Relaxed structures from a DFT study of CF2 adsorbed on bare Ge(111), with adatoms and rest atoms (2×2)

They can include metastable forms and reference structures, such as a clean host or a free molecule. Learned potentials proposed many of the starting structures, and made any amorphous part.

A slab (CF2Ge75H12), relaxed in r2SCAN+rVV10 with the first 36 atoms held:
90
Lattice="13.8561 0 0 -6.928 11.9997 0 0 0 27" pbc="T T F"
H 0.021 0.011 5.003
H 6.934 0.01 5
H 3.463 1.998 5.003
H 10.391 2.024 5.003
H 0.006 4.01 5
H 6.949 4.011 5.003
H 3.463 6.024 5.003
H 10.391 5.998 5.003
H 0.021 8.011 5.003
H 6.934 8.01 5
H -3.465 10.024 5.003
H 3.463 9.998 5.003
Ge 0 0 6.544
Ge 6.928 0 6.544
Ge 3.464 2 6.544
Ge 10.392 2 6.544
Ge 0 4 6.544
Ge 6.928 4 6.544
Ge -3.464 6 6.544
Ge 3.464 6 6.544
Ge 0 8 6.544
Ge 6.928 8 6.544
Ge -3.464 10 6.544
Ge 3.464 10 6.544
Ge 4.619 0 7.36
Ge 11.547 0 7.36
Ge 1.155 2 7.36
Ge 8.083 2 7.36
Ge -2.309 4 7.36
Ge 4.619 4 7.36
Ge 1.155 6 7.36
Ge 8.083 6 7.36
Ge -2.309 8 7.36
Ge 4.619 8 7.36
Ge -5.773 10 7.36
Ge 1.155 10 7.36
Ge 11.539 0.029 9.819
Ge 8.062 1.931 9.79
Ge 1.127 2.029 9.809
Ge -2.214 3.98 9.81
Ge 4.622 4.007 9.834
Ge 1.105 5.947 9.791
Ge 8.043 6.06 9.779
Ge -2.281 8.007 9.82
Ge 4.692 7.995 9.779
Ge -5.773 10 9.798
Ge 1.09 10.072 9.81
Ge -2.271 11.99 9.809
Ge 9.247 4.001 10.233
Ge 2.306 8.008 10.233
Ge 2.33 0.035 10.501
Ge -4.59 7.999 10.603
Ge 5.759 10.024 10.603
Ge 5.77 2.005 10.683
Ge 2.315 3.999 10.685
Ge -1.169 6.011 10.736
Ge 5.77 5.994 10.725
Ge 2.327 11.993 10.735
Ge 12.712 1.968 10.787
Ge -1.187 9.992 10.786
Ge 9.303 3.994 12.618
Ge 2.27 8.054 12.618
Ge 2.312 0.004 12.931
Ge -4.574 8.021 13.035
Ge 5.769 10.05 13.035
Ge 9.052 0.018 13.244
Ge 5.939 1.913 13.196
Ge 2.15 4.1 13.198
Ge -1.046 5.847 13.245
Ge 5.826 6.092 13.241
Ge -1.042 2.052 13.322
Ge -1.168 10.121 13.321
Ge 3.508 2.077 13.386
Ge 10.369 5.907 13.75
Ge 10.354 2.086 13.782
Ge 7.102 4.025 13.792
Ge 3.398 6.163 13.792
Ge 0.093 8.008 13.782
Ge 3.395 9.934 13.75
Ge 7.011 8.145 13.868
Ge -3.596 10.041 14.043
Ge -6.827 11.908 14.042
Ge 6.9 0.006 14.486
Ge 0.02 3.98 14.493
Ge 9.265 4.027 15.217
Ge 2.319 8.037 15.217
C 7.395 8.813 15.752
Ge -5.402 10.645 15.921
F 6.212 8.969 16.445
F 8.114 7.866 16.451

A slab (Ge75H12), relaxed in r2SCAN+rVV10 with the first 36 atoms held:
87
Lattice="13.8561 0 0 -6.928 11.9997 0 0 0 27" pbc="T T F"
H 0.021 0.011 5.003
H 6.934 0.01 5
H 3.463 1.998 5.003
H 10.391 2.024 5.003
H 0.006 4.01 5
H 6.949 4.011 5.003
H 3.463 6.024 5.003
H 10.391 5.998 5.003
H 0.021 8.011 5.003
H 6.934 8.01 5
H -3.465 10.024 5.003
H 3.463 9.998 5.003
Ge 0 0 6.544
Ge 6.928 0 6.544
Ge 3.464 2 6.544
Ge 10.392 2 6.544
Ge 0 4 6.544
Ge 6.928 4 6.544
Ge -3.464 6 6.544
Ge 3.464 6 6.544
Ge 0 8 6.544
Ge 6.928 8 6.544
Ge -3.464 10 6.544
Ge 3.464 10 6.544
Ge 4.619 0 7.36
Ge 11.547 0 7.36
Ge 1.155 2 7.36
Ge 8.083 2 7.36
Ge -2.309 4 7.36
Ge 4.619 4 7.36
Ge 1.155 6 7.36
Ge 8.083 6 7.36
Ge -2.309 8 7.36
Ge 4.619 8 7.36
Ge -5.773 10 7.36
Ge 1.155 10 7.36
Ge 11.536 0.033 9.815
Ge 8.058 1.926 9.789
Ge 1.132 2.019 9.815
Ge -2.216 3.976 9.811
Ge 4.631 4.021 9.849
Ge 1.103 5.941 9.79
Ge 8.038 6.05 9.774
Ge -2.276 8.005 9.815
Ge 4.685 7.986 9.774
Ge 8.079 9.993 9.799
Ge 1.087 10.069 9.811
Ge -2.281 11.989 9.814
Ge 9.245 3.993 10.231
Ge 2.3 8.003 10.231
Ge 2.325 0.026 10.534
Ge -4.588 7.981 10.573
Ge 5.742 10.017 10.572
Ge 5.765 2.005 10.682
Ge 2.318 3.996 10.683
Ge -1.17 6.008 10.732
Ge 2.324 11.99 10.731
Ge 12.714 1.963 10.79
Ge 5.783 6.016 10.768
Ge -1.193 9.992 10.789
Ge 9.287 4.006 12.616
Ge 2.289 8.046 12.616
Ge 9.232 8.003 13.001
Ge 5.779 9.997 13
Ge -4.625 11.989 12.982
Ge 9.05 0.021 13.238
Ge 5.94 1.925 13.194
Ge 2.16 4.106 13.196
Ge -1.042 5.847 13.239
Ge -1.05 2.041 13.331
Ge 5.873 6.173 13.314
Ge -1.174 10.108 13.33
Ge 3.507 2.075 13.39
Ge 10.37 5.918 13.727
Ge 3.403 9.94 13.727
Ge 10.345 2.095 13.775
Ge 7.095 4.047 13.806
Ge 3.421 6.168 13.806
Ge 0.105 8.005 13.775
Ge -3.625 9.986 14.036
Ge 6.996 11.855 14.035
Ge 7.062 8.233 14.08
Ge 6.896 0.006 14.482
Ge 0.022 3.976 14.489
Ge 9.273 4.031 15.21
Ge 2.317 8.046 15.21
Ge -5.733 10.071 15.784
